Calculated properties

Q: What does r²SCAN with spin–orbit coupling give for electrons in B2S3 (space group P21/c)?
A: The thermoelectric power (TEP) at 600 K with doping of 1e+18 per cubic centimetre is -591 μV/K, the thermoelectric power (TEP) at 600 K with doping of 1e+19 per cubic centimetre is -394 μV/K, the thermoelectric power (TEP) at 600 K with doping of 1e+20 per cubic centimetre is -200 μV/K and the thermoelectric power (TEP) at 600 K with doping of 1e+21 per cubic centimetre is -45 μV/K.